Computed values

According to transition-state theory on optB88-vdW//r²SCAN+rVV10, SiH2Cl2 adsorbed on a-Al2O3 (7.2 OH/nm²) (in-plane cell area 1.11 nm²) (remark: not checked against measurements; includes a surface proton's move; one patch of a glass that a learned potential made; the slab has a lower form) has a Arrhenius activation energy of molecular desorption (250 °C) of 0.93 eV, a log10 of the rate constant of molecular desorption in s⁻¹ (150 °C) of 6.4, a log10 of the rate constant of molecular desorption in s⁻¹ (250 °C) of 8.5, a log10 of the rate constant of molecular desorption in s⁻¹ (350 °C) of 9.9 and a log10 of the rate constant of molecular desorption in s⁻¹ (450 °C) of 11.0. At the RPBE level, germanium incorporated on the silicon sublattice (Ge_Si) in titanium disilicide (TiSi2) [Cmcm] (Wyckoff 4c site of Si, shortest interatomic distance 2.51 Å (to Si)) (remark: not checked against measurements) shows a formation energy relative to that of Ge's most stable site (extreme Ti-rich limit, where a native defect costs no energy) of 0.02 eV, a formation energy relative to that of Ge's most stable site (extreme Si-rich limit, where a native defect costs no energy) of 0.02 eV and a formation energy relative to that of Ge's most stable site (chemical potentials midway between their two extremes) of 0.02 eV.